At the DFT-HSE06 level, Y$_4$ScAlO$_9$ (space group P2$_1$/c) (remark: doubtful: it includes the strain energy of another functional's geometry) shows an alloy formation enthalpy from the P21/c parent compounds Y$_4$Al$_2$O$_9$ and Y$_4$Sc$_2$O$_9$ of 17.71 meV per atom.
According to DFT-HSE06, the (10-10) surface of PtAs (space group P63/mmc) (6.7 Å film) has an average DOS within approximately ±0.2 eV of the Fermi level of 0.538 states/eV per atom.
At the DFT-HSE06 level, Ga substituting for Ge in GeSi5 (space group Amm2) (1 in 12) shows a calculated energy of the lowest unoccupied state relative to the highest occupied state of 0.000 eV.
At the DFT-r2SCAN level, CoPt$_2$Al (space group P4/mmm) (remark: doubtful: the run may have ended in a false, metastable or unconverged electronic or spin state) shows an average DOS within approximately ±0.4 eV of the Fermi level of 0.474 states/eV per atom and a spin polarization near E$_F$ of -56.97 %.
At the WC level, Fe$_2$Ni$_7$ (space group P$\bar{3}$1m) shows a net magnetic moment μ of 1.1 μ_B/atom.
At the DFT-r2SCAN level, a vanadium atom occupying a Mo lattice site in NbMoAlC (space group P6$_3$mc) (1 in 8) shows an average DOS within approximately ±0.4 eV of the Fermi level of 0.428 states/eV per atom.
According to r2SCAN+rVV10, Mo$_3$VS$_3$Te$_5$ (space group P1) has a cell parameter a of 3.402 angstrom, a b-axis length of 5.902 angstrom and a unit-cell edge length c of 13.84 angstrom.
At the DFT-r2SCAN level, a neutral N interstitial defect in MoCo$_3$Si$_4$ (space group R3) (32-atom cell, from the pure elements) shows a formation energy E$_f$ of 1.3 eV.
At the r2SCAN+rVV10 level, LaFeGe$_2$ (space group P2$_1$/m) shows an average DOS within approximately ±0.4 eV of the Fermi level of 0.543 states/eV per atom.
According to r2SCAN+SOC, the (1 1 0) surface plane of AuGeP$_2$ (space group I$\bar{4}$2d) (7.8 Å film) has an E$_{vac}$ − E$_{CBM}$ of 5.1 eV.
At the DFT-PBEsol level, Pt9Ge5As (space group Cmcm) (far pair) shows an average DOS within approximately ±0.4 eV of the Fermi level of 0.386 states/eV per atom and an energy change ΔE on forming the pair from isolated defects of 0.040 eV.
According to MACE-MPA-0 (machine-learned potential), a Hf atom occupying a Ta lattice site in TaRhCo$_4$ (space group F$\bar{4}$3m) (1 in 4) has a substitutional energy of -0.6 eV.
At the DFT-r2SCAN level, the neutral Al vacancy in Ag$_5$Al (space group P4/mmm) (24-atom cell, Ag-rich) (remark: doubtful) shows a formation energy E$_f$ of 0.6 eV.
At the HSE12 level, a (110) slab of Zr$_2$MnRh (about 11 Å thick, with Ni for the outermost Mn) shows a calculated E$_g$ of 0.0 eV.
At the DFT (LDA) level, the (1 0 0) surface plane of CaMnOS (space group Cmc2$_1$) (9.4 Å film) (remark: not the ground state) shows an E$_{vac}$ − E$_{CBM}$ of 3.1 eV.
According to DFT-PBEsol, the (0 0 1) surface plane of Sr$_3$GeO (space group Pnma) (3.5 Å film) has a surface energy γ of 0.7 J/m².
According to DFT-HSE06, the (0 1 0) surface plane of ScAgSe$_2$ (space group P2$_1$2$_1$2$_1$) (9.8 Å film) has a surface energy γ of 0.5 J/m².
According to HSEsol, an In atom occupying a Pb lattice site (site 1 of 3) in SrPb$_3$Ti$_4$O$_{12}$ (space group Amm2) (1 in 6) (remark: doubtful) has a calculated largest gap near E$_F$ of 1.186 eV.
At the DFT-r2SCAN level, a neutral Se vacancy in PtSeTe (space group P21/m) (24-atom cell) shows an average DOS within approximately ±0.4 eV of the Fermi level of 0.345 states/eV per atom.
At the PET-OMat-S (machine-learned potential) level, Ta$_3$C$_2$ (space group R$\bar{3}$m) shows an atomic volume of 13 Å3/atom.
At the DFT-PBEsol level, the (1 1 1) surface plane of L12 VCo$_3$ (8.0 Å film) (remark: doubtful) shows an average DOS within approximately ±0.2 eV of the Fermi level of 0.943 states/eV per atom, a spin polarization near E$_F$ of -51.47 % and a max. atomic spin moment m$_s$ of 1.132 μ_B.
At the DFT-r2SCAN level, the (1 1 0) surface plane of MgTi$_2$Nb (space group P4/mmm) (4.7 Å film) shows an E$_{vac}$ − E$_F$ of 3.9 eV.
At the DFT-PBEsol level, the (1 0 0) surface plane of PdPtGe (space group I$\bar{4}$m2) (6.0 Å film) shows a surface energy γ of 1.4 J/m².
At the DFT-r2SCAN level, Ag$_2$AuCu$_5$ (space group Cmmm) (remark: doubtful) shows a cell parameter a of 7.414 angstrom, a b-axis length of 7.718 angstrom and a unit-cell edge length c of 3.850 angstrom.